{"formula": "orthorhombic LiCN", "sg": "Pnma, orthorhombic", "case": "(010) facet, 9.1 Å film", "xc": "DFT (PBEsol)", "surface energy [J/m²]": 0.15}
{"formula": "Bi3TeSe3", "sg": "P21/m", "case": "(010) surface, 8.1 Å film", "xc": "MACE-MPA-0 (machine-learned potential)", "surface energy [J/m²]": 0.22}
{"formula": "monoclinic SrHOBr", "sg": "C2/m, monoclinic", "case": "(010) facet, 4.2 Å film", "xc": "hybrid DFT (HSE06)", "surface energy [J/m²]": 0.31}
{"formula": "orthorhombic GeS₂", "sg": "Fdd2, orthorhombic", "case": "(100) facet, 11.9 Å film", "xc": "DFT (PBEsol)", "remark": "doubtful: the cells may differ in a second way, such as a distortion that only some of them made, so their differences needn't come from the stated change", "surface energy [J/m²]": 0.36}
{"formula": "tetragonal Y₂CuGa intermetallic", "sg": "P4/mmm, tetragonal", "case": "(110) facet, 7.3 Å film", "xc": "hybrid DFT (HSE06)", "remark": "doubtful: it includes the strain energy of another functional's geometry", "surface energy [J/m²]": 1.12}
{"formula": "VGaO3", "sg": "P63/mmc", "case": "(10-10) surface, 8.2 Å film", "xc": "DFT (PBEsol)", "surface energy [J/m²]": 1.03}
{"formula": "monoclinic Pd₂Au₈Ag intermetallic", "sg": "C2/m, monoclinic", "case": "(110) facet, 7.8 Å film", "xc": "HISS", "remark": "doubtful: it includes the strain energy of another functional's geometry", "surface energy [J/m²]": 1.21}
{"formula": "YScSb2", "sg": "Pmmn", "case": "(001) surface, 8.4 Å film", "xc": "PET-MAD-S 1.6 (machine-learned potential)", "surface energy [J/m²]": 1.10}
{"formula": "orthorhombic MnFeAl₂ intermetallic", "sg": "Cmcm, orthorhombic", "case": "(110) facet, 4.1 Å film", "xc": "hybrid DFT (HSE06)", "remark": "doubtful: it includes the strain energy of another functional's geometry", "surface energy [J/m²]": 1.07}
{"formula": "Hf3ZrBi2P2", "sg": "P3m1", "case": "(11-20) surface, 3.8 Å film", "xc": "DFT (r2SCAN)", "surface energy [J/m²]": 1.04}
{"formula": "trigonal PdNiAuIn₂ intermetallic", "sg": "P3m1, trigonal", "case": "(11-20) facet, 4.3 Å film", "xc": "hybrid DFT (HSE06)", "remark": "doubtful: it includes the strain energy of another functional's geometry", "surface energy [J/m²]": 1.00}
{"formula": "rhombohedral Pt₆Ba₂SiAs", "sg": "R-3m, rhombohedral", "case": "(11-20) facet, 13.4 Å film", "xc": "DFT (r2SCAN)", "surface energy [J/m²]": 0.90}